Calculated properties

Calculations on the reaction NH3 → NH2* + H* (dissociative adsorption) on clean α-quartz SiO2(0001) with its dangling bonds closed by Si-O-Si linkages (calculated in a cell of 1.44 square nanometers) with r2SCAN+rVV10 (remark: another bond may react more easily; may be largely strain) yield a zero-point energy correction to ΔE_rxn (separated reactants → product) of 0.14 eV.